Within r²SCAN, CsLiCrO4 [I-4] is found to have a density of 3.29 g/cm³, an energy above competing phases of 82 meV/atom and a cohesive energy of 4.53 eV/atom.

Within GGA-PBE, TlAgS [Pnma] is found to have a density of 7.53 g/cm³, an energy above competing phases of 17 meV/atom and a cohesive energy of 2.75 eV/atom.

BeF2 [Amm2] was studied in GGA-PBE, where its density equals 1.28 g/cm³, its energy above competing phases equals 23 meV/atom and its cohesive energy equals 5.25 eV/atom. As measured, BeF2 (amorphous, vitreous) has a density of 2 g/cm³. As measured, BeF2 (cristobalite) has a cohesive energy of 4.94 eV per atom.

Within r2SCAN+U, LiCrVF6 [P-31c] is found to have a density of 3.89 g/cm³ and an energy above competing phases of 15 meV/atom.